Calculated properties

OH-functionalized amorphous SiO<sub>2</sub> at 4.1 OH/nm², etch step (*O)Si(OH)3 + H2O(g) → *OH + Si(OH)4(g) (H2O breaking the last Si-O back bond; once the site has reacted with 2 H2O), at the silicon atom originally bound to oxygen at 1.62, 1.63, 1.63 and 1.63 Å, with the 1.63 Å bond being cleaved, 1.45 nm² slab model; transition-state theory on RPBE//r2SCAN+rVV10 (remark: r2SCAN+rVV10 missed its lab check on barriers; a higher saddle may lie on the way; one patch of a glass that a learned potential made; one site of one small amorphous model; the surface is metastable, as it has a lower form); log base 10 of the number of barrier crossings per second per open site from the gas at 25 °C and 1 Torr -24.9; log base 10 of the number of barrier crossings per second per open site from the gas at 250 °C and 1 Torr -13.6; log base 10 of the number of barrier crossings per second per open site from the gas at 600 °C and 1 Torr -7.5; log base 10 of the per-second reaction rate constant of the adsorbed species at 25 °C -18.1; log base 10 of the per-second reaction rate constant of the adsorbed species at 250 °C -5.3
clean Si(001) 2×1, reaction SiH4(g) → SiH3* + H* (dissociative adsorption) at the two atoms of one dimer (bare Si and bare Si), surface cell area 2.36 nm²; transition-state theory on r2SCAN+rVV10 (remark: this method missed its lab check on barriers); decadic logarithm of the rate per available site in 1/s, from the gas phase over the barrier, at 1 Torr and 400 °C 3.7; decadic logarithm of the rate per available site in 1/s, from the gas phase over the barrier, at 1 Torr and 600 °C 3.6; decadic logarithm of the rate per available site in 1/s, from the gas phase over the barrier, at 1 Torr and 800 °C 3.5; decadic logarithm of the rate per available site in 1/s, from the gas phase over the barrier, at 1 Torr and 1000 °C 3.5; log10[k(400 °C)/s⁻¹], starting from the adsorbed state 10.4; log10[k(600 °C)/s⁻¹], starting from the adsorbed state 10.7
(100)-(2×1) Si<sub>0.5</sub>Ge<sub>0.5</sub> with one H on each dimer atom, etch step H2O2(g) → H2O (near the surface, with no covalent bond to it) + O (on the site's own Si and its neighbour Ge), with the surface's Si-Ge (the named bond) parted (the first reaction of H2O2 near the Si-Ge dimer bond of (*Ge)(*GeH)(*Si)SiH), 1.22 nm² cell, Si site starting with bonds of 1.49 Å to H, 2.36 Å to another Si, and 2.40 and 2.45 Å to Ge; transition-state theory on HSE06-D3(BJ)//r2SCAN+rVV10 (remark: r2SCAN+rVV10 missed its lab check on barriers; another bond may react more easily; one random arrangement of the alloy); log10 of the rate in s⁻¹ at which a free site reacts over the barrier with the gas at 1 Torr, 25 °C -12.5; log10 of the rate in s⁻¹ at which a free site reacts over the barrier with the gas at 1 Torr, 250 °C -6.0; log10 of the rate in s⁻¹ at which a free site reacts over the barrier with the gas at 1 Torr, 600 °C -2.4; log10 of the kinetic constant in s⁻¹ for the adsorbed molecule passing over the barrier at 25 °C -5.7; log10 of the kinetic constant in s⁻¹ for the adsorbed molecule passing over the barrier at 250 °C 1.8
clean Ge(001) 2×1, reaction NH3(g) → NH2* + H* (dissociative adsorption) at the two atoms of one dimer (bare Ge and bare Ge), surface cell area 2.56 nm²; transition-state theory on r2SCAN+rVV10 (remark: this method missed its lab check on barriers); decadic logarithm of the rate per available site in 1/s, from the gas phase over the barrier, at 1 Torr and 300 °C 1.6; decadic logarithm of the rate per available site in 1/s, from the gas phase over the barrier, at 1 Torr and 400 °C 1.7; decadic logarithm of the rate per available site in 1/s, from the gas phase over the barrier, at 1 Torr and 500 °C 1.8; log10[k(300 °C)/s⁻¹], starting from the adsorbed state 2.0; log10[k(400 °C)/s⁻¹], starting from the adsorbed state 3.5; log10[k(500 °C)/s⁻¹], starting from the adsorbed state 4.6
otherwise H-covered 4H-SiC(0001), reaction SiH2(g) + CH3* → CH2(SiH3)* (insertion in a surface bond) at a surface Si atom, a neighbouring Si bears H, 0.98 nm² cell; transition-state theory on HSE06-D3(BJ)//r2SCAN+rVV10 (remark: not checked against measurements; a structure isn't fully relaxed); decadic logarithm of the rate per available site in 1/s, from the gas phase over the barrier, at 1 Torr and 1100 °C 0.9; decadic logarithm of the rate per available site in 1/s, from the gas phase over the barrier, at 1 Torr and 1350 °C 1.2; decadic logarithm of the rate per available site in 1/s, from the gas phase over the barrier, at 1 Torr and 1600 °C 1.5
beta-Si<sub>3</sub>N<sub>4</sub> (0001) surface, 6.0 NH<sub>2</sub>/nm² + 6.0 NH/nm², reaction N-Hf(C5H5)(NMe2)2* + N2H4 → N-Hf(C5H5)(NMe2)(NHNH2)* + HNMe2 (co-reactant's ligand exchange; following N-H* + HfCp(NMe2)3 → N-Hf(C5H5)(NMe2)2* + HNMe2; the grafted Hf is bonded to one NH of the surface), surface cell area 1.50 nm²; transition-state theory on RPBE//r2SCAN+rVV10 (remark: r2SCAN+rVV10 missed its lab check on barriers); decadic logarithm of the rate per available site in 1/s, from the gas phase over the barrier, at 1 Torr and 100 °C -15.4; decadic logarithm of the rate per available site in 1/s, from the gas phase over the barrier, at 1 Torr and 200 °C -11.8; decadic logarithm of the rate per available site in 1/s, from the gas phase over the barrier, at 1 Torr and 300 °C -9.4; decadic logarithm of the rate per available site in 1/s, from the gas phase over the barrier, at 1 Torr and 400 °C -7.6
fluorinated monoclinic HfO2(-111), with 18.3 F per nm², ligand transfer F* + BBr3 → Br* + BFBr2, which hands Br to a top Hf atom (originally bonded to 5 F and 3 O), 1.31 nm² cell; transition-state theory on ωB97M-V//r2SCAN+rVV10 (remark: r2SCAN+rVV10 missed its lab check on barriers; a lower path may exist; a surface atom is also pulled from its site; the starting site has a lower form; the surface is metastable, as it has a lower form); log10 of the rate in s⁻¹ at which a free site reacts over the barrier with the gas at 1 Torr, 150 °C -5.2; log10 of the rate in s⁻¹ at which a free site reacts over the barrier with the gas at 1 Torr, 250 °C -4.0; log10 of the rate in s⁻¹ at which a free site reacts over the barrier with the gas at 1 Torr, 350 °C -3.2; log10 of the kinetic constant in s⁻¹ for the adsorbed molecule passing over the barrier at 150 °C 1.3; log10 of the kinetic constant in s⁻¹ for the adsorbed molecule passing over the barrier at 250 °C 3.4; log10 of the kinetic constant in s⁻¹ for the adsorbed molecule passing over the barrier at 350 °C 4.8
clean Si<sub>0.25</sub>Ge<sub>0.75</sub>(001)-(2×1) surface, reaction SiH3CH3(g) → SiH2CH3* + H* (dissociative adsorption) at the two atoms of one dimer (bare Si and bare Si), surface cell area 2.51 nm²; transition-state theory on r2SCAN+rVV10 (remark: this method missed its lab check on barriers; one random arrangement of the alloy); decadic logarithm of the rate per available site in 1/s, from the gas phase over the barrier, at 1 Torr and 300 °C 3.5; decadic logarithm of the rate per available site in 1/s, from the gas phase over the barrier, at 1 Torr and 400 °C 3.3; decadic logarithm of the rate per available site in 1/s, from the gas phase over the barrier, at 1 Torr and 500 °C 3.1; log10[k(300 °C)/s⁻¹], starting from the adsorbed state 9.8; log10[k(400 °C)/s⁻¹], starting from the adsorbed state 10.2; log10[k(500 °C)/s⁻¹], starting from the adsorbed state 10.4